DFT results

CH3OH(ads) → CH3O(ads) + H(ads) on Mo(321) at a C6H6 precoverage of 1.2 nm⁻², 1.67 nm² cell; r2SCAN+rVV10//rev-vdW-DF2 (remark: the same calculation in rev-vdW-DF2 missed its lab check on clean surfaces' barriers; any barrier to entering the layer is left out); energy of the transition state relative to the gas-phase reactant -0.72 eV
reaction AlH(CH3)2* → Al(CH3)2* + H* on Al/Ni-terminated NiAl(110) precovered with 2.4 (Cp) per nm², 1.64 nm² cell; r2SCAN+rVV10//rev-vdW-DF2 (remark: the same calculation in rev-vdW-DF2 missed its lab check on clean surfaces' barriers; the layer rearranges into a higher form than its reference, and a lower one may exist; the search may have missed a lower arrangement of the layer; any barrier to entering the layer is left out); energy of the transition state relative to the gas-phase reactant -1.94 eV
Cl elimination from adsorbed AlCl3 to adsorbed AlCl2 on Al-terminated RuAl(100) already carrying 5.6 Cl/nm², 1.07 nm² cell; RPBE//rev-vdW-DF2 (remark: the saddle has no imaginary mode on a rigid slab; the search may have missed a lower arrangement of the layer; any barrier to entering the layer is left out); energy of the transition state relative to the gas-phase reactant 0.09 eV
dissociation of adsorbed HCOOH into COOH* and H* on Ru(10-15) bearing 1.2 2,4-dimethylpentadienyl per nm², 1.69 nm² cell, dmpd: 2,4-dimethylpentadienyl; rev-vdW-DF2 (remark: this method missed its lab check on clean surfaces' barriers; any barrier to entering the layer is left out); energy of the transition state relative to the gas-phase reactant -0.86 eV
AlH(CH3)2* → Al(CH3)2* + H* on I-precovered, Al-terminated Al3Ta(110) (5.7 I/nm²), 1.4 nm² cell; optB88-vdW//rev-vdW-DF2 (remark: the same calculation in rev-vdW-DF2 missed its lab check on clean surfaces' barriers; any barrier to entering the layer is left out); energy of the transition state relative to the gas-phase reactant -1.11 eV
H2O2(ads) → OOH(ads) + H(ads) on Rh(111) with 1.3 nm⁻² of preadsorbed hexafluoroacetylacetonate, 1.57 nm² cell, hfac: hexafluoroacetylacetonate; r2SCAN+rVV10//rev-vdW-DF2 (remark: the same calculation in rev-vdW-DF2 missed its lab check on clean surfaces' barriers; any barrier to entering the layer is left out; only an estimate, as no saddle converged; the slab's lower magnetic state isn't used; a reactant or product has no intact minimum); energy of the transition state relative to the gas-phase reactant -0.31 eV
Ir(CH2CHCH2)(CO)3* → Ir(CH2CHCH2)(CO)2* + CO* on Ir(111) precovered with 7.4 O atoms/nm², 1.61 nm² cell; rev-vdW-DF2 (remark: this method missed its lab check on clean surfaces' barriers); energy of the transition state relative to the gas-phase reactant -2.51 eV
the reaction Ti(C6H6)2* → Ti(C6H6)* + C6H6* on Si-terminated C54-TiSi2(111) precovered with 13.2 H per nm², 1.82 nm² cell; r2SCAN+rVV10//rev-vdW-DF2 (remark: the same calculation in rev-vdW-DF2 missed its lab check on clean surfaces' barriers; the layer has a lower arrangement that the search missed; the surface itself rearranges; counts from the reactant's rearranged layer; the search may have missed a lower arrangement of the layer; may include a further rebuilding of the surface; any barrier to entering the layer is left out; DFT didn't follow the whole path; the saddle is mainly another motion than the bond's breaking); energy of the transition state relative to the gas-phase reactant -0.13 eV
the reaction TiF4* → TiF3* + F* on Al-terminated γ-TiAl(110) precovered with 8.8 CH3 per nm², 1.37 nm² cell; r2SCAN+rVV10//rev-vdW-DF2 (remark: the same calculation in rev-vdW-DF2 missed its lab check on clean surfaces' barriers; the layer has a lower arrangement that the search missed; the barrier may be too high, as the path starts above the reactants' lowest state; the surface itself rearranges; the layer rearranges into a higher form than its reference, and a lower one may exist; the search may have missed a lower arrangement of the layer; may include a further rebuilding of the surface; the layer is metastable; any barrier to entering the layer is left out; the slab's lower magnetic state isn't used); energy of the transition state relative to the gas-phase reactant -1.11 eV
surface reaction TiBr4* → TiBr3* + Br* on aluminum-terminated Al3Ti(110) precovered with 7.1 CH3/nm², 1.4 nm² cell; RPBE//rev-vdW-DF2 (remark: the layer has a lower arrangement that the search missed; the search may have missed a lower arrangement of the layer; the layer is metastable; getting through the layer probably has a higher barrier); energy of the transition state relative to the gas-phase reactant 3.69 eV
dissociation of NiCl2* into NiCl* and Cl* on the Si-terminated NiSi2(111) surface precovered with 15.6 Si atoms/nm², 1.15 nm² cell; optB88-vdW//rev-vdW-DF2 (remark: the same calculation in rev-vdW-DF2 missed its lab check on clean surfaces' barriers); energy of the transition state relative to the gas-phase reactant -3.05 eV; energy of the transition state less that on the clean surface, both relative to the gas 0.04 eV